First-principles data

Within HSE06 on r2SCAN geometries, P6_3mc GaN with a substitutional Mg_Ga concentration of 9.2×10²⁰ cm⁻³ (2.08% of Ga sites) (periodic charge-neutral doping, pristine r2SCAN lattice constants, SOC not included) (remark: not checked against measurements) is found to have a distance of the Fermi level below the top of the valence band when as many holes are added to the undoped host's rigid bands of 0.138 eV and a rigid-band DOS at EF of the host at the same p-type carrier concentration of 1e+22 per eV per cm³.
single Ag adatom on a free-standing pristine GaSe monolayer (adatom at its adsorption site, supercell with 64 sheet atoms) was studied in r2SCAN+rVV10, where its E_HOMO vs. vacuum level on the side with the atom equals -4.23 eV and its LUMO energy relative to the vacuum level on the atom's side equals -3.78 eV.
Within r2SCAN with semicore states, a Ga atom (bonded to 4 O at 1.83 to 1.88 Å) in amorphous indium-gallium oxide (1:2 In:Ga) (non-defective cell, melt-quench realization 2) (remark: such values missed their lab check; a learned potential made the glass) is found to have a quadrupole interaction constant C_Q of the ⁷¹Ga nucleus of 14.0 MHz.
Within r2SCAN+rVV10, a vacuum-separated HfO2 (111) slab containing 5 cation planes and constructed from the cubic structure (space group Fm-3m) (at -3% biaxial strain, bare, held to its symmetry) (remark: not checked against measurements; keeps its phase only while its symmetry is held) is found to have a CN_eff (cation layer 1 from the surface, two-face average) of 7.0, a CN_eff (cation layer 2 from the surface, two-face average) of 7.9 and a CN_eff (cation layer 3 from the surface, two-face average) of 7.9.
Within r2SCAN+rVV10, polar orthorhombic (Pca21) Hf0.5Zr0.5O2 with Ca on 3.12% of the cation sites and compensating vacancies on 1.56% of the O sites ((001) film at +3% biaxial strain, one quasi-random Zr16Hf15CaO63 cell, uniform polarization reversal with oxygen crossing the cation planes, through Pbcm) (remark: not checked against measurements) is found to have a ferroelectric switching energy barrier of 157.4 meV per formula unit, an E_reversed − E_initial (dopants fixed in place) of 0.9 meV per formula unit and a Psp (half the switching charge along c) of 71.4 μC cm⁻².
Within DFT-HSE06, O-vacancy defect in low-density a-InGaZnO4 (5.24 g cm⁻³) (averaged over sites) (remark: a learned potential made the glass; not checked against measurements; the RPA puts such levels lower in energy) is found to have a (2+/0) defect level below the bottom of the conduction band of 0.21 eV, a (+2/0) charge transition level below the conduction band minimum, after any downhill hop in each charge state of 0.09 eV and an EC − ε(+2/0), both charge states at one site of 0.27 eV.
Within r2SCAN+rVV10, Ce-alloyed polar Pca2₁ Hf0.5Zr0.5O2 with Ce on 6.25% of cation sites (Hf15Zr15Ce2O64 SQS (one configuration), (111) film, in-plane strain 0% biaxial, single domain, long axis labelled 1, polarization axis labelled 3 with its sense taken from the fluorite parent) (remark: not checked against measurements) is found to have a d33,f along the film normal of -2.64 pm/V.
Within ωB97M-V//ωB97X-D3(BJ), the dissociation of rearranged BHI2⁺ into BHI⁺ and I in the gas phase (remark: not checked against measurements) is found to have a 0 K dissociation energy of 1.29 eV.
A W interstitial in silicon was studied in DD-RSH-CAM, where its nearest-neighbour W–Si distance, charge state +1 equals 2.41 Å and its nearest-neighbour W–Si distance, charge state 0 equals 2.41 Å.
A complex of a B atom occupying a Si lattice site and a F atom occupying an O lattice site in α-quartz silica (lowest-energy structure taken separately for each charge) was studied in DD-r2SCAN (remark: not checked against measurements), where its algebraically smallest eigenvalue of Pij, the elastic dipole tensor, in the 0 charge state (positive if the crystal expands) equals -4.0 eV, its intermediate eigenvalue of the elastic dipole tensor in charge state 0 (positive for lattice expansion) equals -2.8 eV and its maximum eigenvalue of the elastic dipole tensor Pij for q = 0 (positive = expansive) equals 2.3 eV.
Within HSE06-D3(BJ)//r2SCAN+rVV10, the reaction RuCpEt(CO)2 → Ru(C5H5)Et(CO)* + CO (RuCpEt(CO)2 = dicarbonyl(cyclopentadienyl)(ethyl)ruthenium) on (3 NH2 + 1 NH3) per 4 top Al atoms on AlN(0001) (surface cell area 1.00 nm²) (remark: not checked against measurements; the polar slab has an unscreened field) is found to have a reaction energy to the adsorbed products, relative to the separated reactants of 0.96 eV, an E(separated products) − E(separated reactants) of 1.16 eV and a byproduct desorption energy, E_des of 0.20 eV.
the gas-phase dissociative electron attachment e⁻ + SiH3Ph → SiH2Ph⁻ + H was studied in ωB97M-V//ωB97X-D3(BJ) (remark: not checked against measurements), where its thermochemical threshold Eth(0 K) equals 2.32 eV.
A Co atom occupying a Mo lattice site in rhombohedral molybdenum disulfide (each chemical potential set to the energy per atom of the pure element) was studied in rev-vdW-DF2 with HSE06 band edges (remark: not checked against measurements), where its formation energy (EF = Eg/2) equals 4.07 eV and its favoured charge state with the Fermi energy at the middle of the band gap equals 0.00 e.
An O atom (bonded to 3 Hf at 2.06 to 2.16 Å; 3.5 Å from the defect's centre; 3.1 Å into the monoclinic HfO2 from the interface) at an O vacancy with added 2 H (charge +2; 0.9 Å into the monoclinic HfO2 from the interface) in a stack of monoclinic HfO2(001) on amorphous SiO2 was studied in PBEsol ΔSCF on HSE06 geometries (remark: atoms' shifts narrowly missed their lab check; one small model of the interface), where its O 1s core-level shift relative to the mean binding energy inside the defect-free monoclinic HfO2 equals 0.61 eV, its initial-state part of the O 1s XPS chemical shift, measured from the mean line position within the monoclinic HfO2 with the defect absent equals 0.65 eV and its final-state term of ΔEB(O 1s) relative to the mean EB inside defect-free monoclinic HfO2 equals -0.04 eV.
Within harmonic transition-state theory on optB88-vdW//rev-vdW-DF2, the cleavage of adsorbed CH2CH into adsorbed CH2C and one H adatom on the Si-terminated (021) face of TiSi2 in the C49 structure (lattice constants ordered a < c < b) (remark: the same calculation in rev-vdW-DF2 missed its lab check on barriers) is found to have a log₁₀ of the forward rate constant kf (s⁻¹) at 200 °C of 6.1, a log₁₀ of the forward rate constant kf (s⁻¹) at 300 °C of 7.3, a log₁₀ of the forward rate constant kf (s⁻¹) at 400 °C of 8.1 and a lg(k_rev/s⁻¹) at 300 °C, site-normalised, unit coverages of 8.5.
an isolated neutral La–Ta atom pair (lowest state found, impact parameter b = 0, vs. Ecm) was studied in scalar-relativistic LDA (remark: not checked against measurements), where its r_min(E = 300 eV) equals 0.997 Å, its r_min(E = 1000 eV) equals 0.752 Å and its r_min(E = 3000 eV) equals 0.556 Å.